Calculated properties

Q: What does transition-state theory on optB88-vdW//r2SCAN+rVV10 (no better than guessing on published processes) give for the initial uptake of MoOF4 after the inhibitor acetylacetone (enol) (100 Pa; a layer with a one-molecule gap in each cell wherever it stays) on clean W(110) vs. a-Si3N4 bearing 4.3 NH2/nm² and 4.3 NH/nm² (precursor pressure at the surface 10 Pa) (remark: r2SCAN+rVV10 missed its lab check on sticking probabilities; first steps on ideal surfaces, not a film's selectivity; one patch of a glass that a learned potential made; the slab has a lower form; this approach missed its lab check on selectivity; uptake on W(110) may be too high)?
A: The log10 of the uptake rate ratio of W(110) to Si3N4 at 250 °C is 9.7, the log10 of the uptake rate ratio of W(110) to Si3N4 at 400 °C is 8.5 and the log10 of the uptake rate ratio of W(110) to Si3N4 at 550 °C is 7.7.